{"compound": "the gas-phase ion-pair formation e⁻ + Zn(OH)(Me-amd) → Zn(OH)⁻ + Me-amd⁺ (rearranged) + e⁻", "system": "Me-amd: N,N'-dimethylacetamidinato", "method": "ωB97M-V//ωB97X-D3(BJ)", "remark": "not checked against measurements", "thermochemical threshold energy at 0 K [eV]": 10.25}
{"compound": "the gas-phase dissociative electron attachment e⁻ + SiH2(OiPr) → SiH2⁻ + OiPr", "method": "PBE0-D3(BJ)//ωB97X-D3(BJ)", "remark": "not checked against measurements", "thermochemical threshold energy at 0 K [eV]": 2.57}
{"compound": "reaction Ta(NH2)(g) + e⁻ → Ta(g) + NH2⁺(g) + 2e⁻", "method": "ωB97M-V//ωB97X-D3(BJ)", "remark": "not checked against measurements; an atom's spin-orbit lowering may be too small", "thermochemical threshold energy at 0 K [eV]": 14.96}
{"compound": "the gas-phase dissociative electron attachment e⁻ + SiBr(OMe) → Si(OMe)⁻ + Br", "method": "r2SCAN-D4//ωB97X-D3(BJ)", "remark": "not checked against measurements", "thermochemical threshold energy at 0 K [eV]": 3.34}
{"compound": "gas-phase dissociative ionization e⁻ + RuCpH(CO) → RuCpH⁺ + CO + 2 e⁻", "method": "ωB97M-V//ωB97X-D3(BJ)", "remark": "not checked against measurements", "thermochemical threshold energy at 0 K [eV]": 9.07}
{"compound": "process SiH3Br(g) + e⁻ → SiH2Br(g) + H⁺(g) + 2e⁻", "method": "B2GP-PLYP-D3(BJ)//ωB97X-D3(BJ)", "remark": "not checked against measurements", "thermochemical threshold energy at 0 K [eV]": 17.35}
{"compound": "gas-phase dissociative ionization e⁻ + GeMe3(SiCl3) → GeMe3⁺ + SiCl3 + 2 e⁻", "method": "PBE0-D3(BJ)//ωB97X-D3(BJ)", "remark": "not checked against measurements", "thermochemical threshold energy at 0 K [eV]": 9.54}
{"compound": "the gas-phase dissociative ionization e⁻ + ZnCl(dmae) → ZnCl⁺ + dmae + 2 e⁻", "system": "dmae: 2-dimethylaminoethoxo", "method": "B2GP-PLYP-D3(BJ)//ωB97X-D3(BJ)", "remark": "not checked against measurements", "thermochemical threshold energy at 0 K [eV]": 13.30}
{"compound": "gas-phase EI fragmentation CH3CF=CH2 + e⁻ → [F]⁺ + CH3CCH2 + 2e⁻", "system": "parent molecule: 2-fluoropropene", "method": "ωB97M-V//ωB97X-D3(BJ)", "thermochemical threshold energy at 0 K [eV]": 22.81}
{"compound": "gas-phase DEA process e⁻ + In(O2CH) → In + O2CH⁻", "method": "PBE0-D3(BJ)//ωB97X-D3(BJ)", "remark": "not checked against measurements", "thermochemical threshold energy at 0 K [eV]": 0.96}
{"compound": "the gas-phase dissociative electron attachment e⁻ + InMe(dmp) → InMe + dmp⁻", "system": "dmp: 3-dimethylaminopropyl", "method": "ωB97M-V//ωB97X-D3(BJ)", "remark": "not checked against measurements", "thermochemical threshold energy at 0 K [eV]": 1.51}
{"compound": "the gas-phase dissociative ionization e⁻ + P(tBu) → P + tBu⁺ + 2 e⁻", "method": "B2GP-PLYP-D3(BJ)//ωB97X-D3(BJ)", "remark": "not checked against measurements", "thermochemical threshold energy at 0 K [eV]": 9.08}
{"compound": "gas-phase DEA reaction AsOBr + e⁻ → AsBr + O⁻", "method": "PBE0-D3(BJ)//ωB97X-D3(BJ)", "remark": "not checked against measurements", "thermochemical threshold energy at 0 K [eV]": 3.56}
{"compound": "electron-attachment-induced dissociation of vapor-phase CF3CH=CF2 into CF3CHCF⁻ and neutral F", "system": "parent molecule: 1,1,3,3,3-pentafluoropropene", "method": "PBE0-D3(BJ)//ωB97X-D3(BJ)", "remark": "not checked against measurements", "thermochemical threshold energy at 0 K [eV]": 3.24}
{"compound": "gas-phase dissociative electron attachment e⁻ + MoMe6 → MoMe5 + CH3⁻", "method": "r2SCAN-D4//ωB97X-D3(BJ)", "remark": "not checked against measurements", "thermochemical threshold energy at 0 K [eV]": 0.94}
{"compound": "gas-phase dissociative electron attachment e⁻ + AlPhCl2 → AlCl2 + Ph⁻", "method": "ωB97M-V//ωB97X-D3(BJ)", "remark": "not checked against measurements", "thermochemical threshold energy at 0 K [eV]": 2.99}